According to DFT (r2SCAN), Mg$_{5}$Cd$_{24}$SnSe$_{30}$ (C2) (gap: own, wavelength: 589, thickness: 500) has a theoretical absorption onset relative to the band gap of 0.29 eV, a theoretical E$_{P}$ at the smallest direct gap of 0.27 eV, a n at 589 nm of 2.79 and an optical anisotropy Δn (589 nm) of 0.021. At the an independent-particle absorption spectrum (r²SCAN+rVV10, shifted to HSE06's gap) level, NaHoGe$_{2}$Te$_{4}$ (Pbam) (gap: HSE06, wavelength: 589, thickness: 500) (remark: 4f levels left out) shows a theoretical absorption onset relative to the band gap of 0.03 eV, a n at 589 nm of 4.42 and an optical anisotropy Δn (589 nm) of 0.186.